Simulation summary

With r2SCAN, we obtain for Cu<sub>4</sub>Ni intermetallic (C2/m) a volume of 11.2 Å³/atom.
Calculations on Sc4Ti4SiGe3 (I4mm) with PET-OMat-S (machine-learned potential) yield a volume of 18.5 Å³/atom.